{"compound": "RuS (ruthenium monosulfide)", "space_group": "P6_3/mmc, hexagonal", "method": "r2SCAN", "heat of formation [eV per atom]": -0.20}
{"compound": "Ti6AlC4", "space_group": "Cmcm, orthorhombic", "method": "r2SCAN", "modulus of rigidity [GPa]": 137, "Young modulus [GPa]": 332}
{"compound": "SbNOF6", "space_group": "R3", "method": "r²SCAN+rVV10", "mass per unit volume [g/cm^3]": 3.74, "decomposition energy (negative if stable) [meV/atom]": -46, "cohesive energy [eV per atom]": 3.66}
{"compound": "NbVO4", "space_group": "I4_1md, tetragonal", "method": "derived from displacements and Berry phases for the dielectric response (r²SCAN)", "average frequency ω_avg of the polar lattice vibrations [cm⁻¹]": 74}
{"compound": "Mg2BeSi3P6", "space_group": "I-42d", "method": "r2SCAN", "bulk modulus B [GPa]": 84}
{"compound": "LaOTe2", "space_group": "Cmcm, orthorhombic", "method": "r²SCAN+rVV10", "modulus of rigidity [GPa]": 25, "Young modulus [GPa]": 64}
{"compound": "TiB2O5", "space_group": "R3m", "method": "r²SCAN+U", "modulus of rigidity [GPa]": 63, "Young modulus [GPa]": 168}
{"compound": "Ca6BiS2ClF10", "space_group": "I4mm", "system": "(100) surface", "method": "r²SCAN+rVV10", "E_surf [J m-2]": 0.79}
{"compound": "Sn16O31(1 0 1) slab", "space_group": "Fmm2, orthorhombic", "method": "r2SCAN", "E_surf [J m-2]": 1.35}
{"compound": "(ClO2)PF6(0 0 1) slab", "space_group": "C2/c, monoclinic", "method": "r²SCAN+rVV10", "remark": "perhaps lowered by a distortion", "E_surf [J m-2]": 0.51}
{"compound": "SnBi4As3(0001) slab", "space_group": "R3m, rhombohedral", "method": "r2SCAN", "E_surf [J m-2]": 0.15}
{"compound": "Cu4AlS5", "space_group": "I-4", "system": "(110) surface", "method": "r2SCAN", "E_surf [J m-2]": 0.61}
{"compound": "LiCoB4", "space_group": "Cmmm", "system": "spin-orbit: if heavy", "method": "isotropic Eliashberg theory in r²SCAN", "superconducting Tc within the isotropic approximation to Eliashberg theory [K]": 1.3}
{"compound": "SrLaTiMoO6", "space_group": "Pc, monoclinic", "method": "r²SCAN+U with independent particles and r²SCAN+U's gap, at long wavelengths", "independent-particle birefringence Δn in the long-wavelength limit": 0.009, "static refractive index in the independent-particle approximation": 2.39}
{"compound": "ZnSb2Te", "space_group": "R3m, rhombohedral", "method": "HSE06", "heat of formation [eV per atom]": -0.22}
{"compound": "K2BaO", "space_group": "P4/nmm", "method": "r2SCAN", "bulk modulus B [GPa]": 8}
{"compound": "Pt2Se3S", "space_group": "P-3m1", "system": "(10-18) surface", "method": "r²SCAN+rVV10", "E_vac − EF [eV]": 5.78}
{"compound": "Ti3Po2O10", "space_group": "P-1", "method": "HSE06", "clamped-ion dielectric permittivity ε(∞)": 5.81, "lowest Γ-point optical vibrational wavenumber [cm⁻¹]": 62, "highest zone-centre vibrational frequency including the LO shift [cm⁻¹]": 844}
{"compound": "CuBSeS", "space_group": "I212121", "method": "DD-RSH-CAM with spin-orbit coupling", "calculated Eg [eV]": 2.82}
{"compound": "orpiment (As2S3)", "space_group": "P21/c", "system": "temperature: 600, bands: hse06, doping: 21", "method": "Boltzmann transport at a constant relaxation time (r²SCAN's bands fitted to HSE06's, with spin-orbit coupling)", "thermoelectric power for 10²¹ electrons/cm³ at 600 K assuming a constant relaxation time [μV/K]": -123, "electron conductivity effective mass at n = 10²¹ cm⁻³ and 600 K [m_e]": 2.00, "Fermi surface complexity factor at an electron concentration of 10²¹ cm⁻³ and 600 K": 1.3, "(S²σ)_max for electron doping (CRTA, τ = 10 fs, T = 600 K) [μW/(cm K²)]": 23.7, "peak thermoelectric power factor (PF) for electrons along the most favorable axis at 600 K with a constant relaxation time of 10 fs [μW/(cm K²)]": 25.5, "n-type power factor anisotropy at 600 K (best-axis peak over worst-axis value at the same doping)": 1.2}
{"compound": "Li2CaAs", "space_group": "R3m, rhombohedral", "method": "r2SCAN", "heat of formation [eV per atom]": -0.79}
{"compound": "Ti3BeB5", "space_group": "R32", "method": "r2SCAN", "bulk modulus B [GPa]": 234}
{"compound": "CaNi2O4(1 0 1) slab", "space_group": "P2_1/m, monoclinic", "method": "r2SCAN", "E_surf [J m-2]": 0.95}
{"compound": "K3Ni2O4", "space_group": "Cmcm, orthorhombic", "system": "temperature: 300", "method": "r²SCAN+U", "four-phonon scattering fraction for heat-carrying modes at room temperature from the Boltzmann transport equation with r2SCAN+U [%]": 9.1, "phonon mean free path at 50% cumulative lattice thermal conductivity at room temperature (BTE, r2SCAN+U) [nm]": 5.5}
{"compound": "TaCo4Ga3", "space_group": "R-3m, rhombohedral", "method": "r2SCAN", "modulus of rigidity [GPa]": 85, "Young modulus [GPa]": 221}
{"compound": "Re2OsC", "space_group": "P-6m2, hexagonal", "method": "PBEsol", "heat of formation [eV per atom]": -0.07}
{"compound": "Cs3RbPb2Ge2", "space_group": "C2, monoclinic", "method": "r²SCAN+rVV10", "V/N [Å3/atom]": 43.0}
{"compound": "CuSe (copper(II) selenide)", "space_group": "P6_3/mmc, hexagonal", "method": "HSE06+D3", "V/N [Å3/atom]": 19.4}
{"compound": "Ni2PtGeO6", "space_group": "R3, rhombohedral", "system": "temperature: 300", "method": "r²SCAN+U", "remark": "without scattering by spins", "lattice thermal conductivity along the most conductive direction at room temperature (BTE, r2SCAN+U) [W/m-K]": 20.56, "κl,avg (300 K, isotopically pure, BTE, r²SCAN+U) [W/m-K]": 20.74, "a-axis lattice thermal conductivity κ_lat at room temperature (r2SCAN+U, phonon BTE) [W/m-K]": 20.56, "b-axis κL at room temperature from the phonon BTE with r2SCAN+U [W/m-K]": 20.56, "c-axis lattice thermal conductivity at room temperature from the Boltzmann transport equation with r2SCAN+U [W/m-K]": 20.19}
{"compound": "In3O3N", "space_group": "R-3m", "method": "r2SCAN", "magnetic moment [μB per atom]": 0.00}
{"compound": "Ta5VC3", "space_group": "P31m, trigonal", "method": "r2SCAN", "modulus of rigidity [GPa]": 143, "Young modulus [GPa]": 363}
{"compound": "NiPd3Si4", "space_group": "P21/m", "method": "linear response in r²SCAN", "electron-phonon coupling constant λ": 0.35}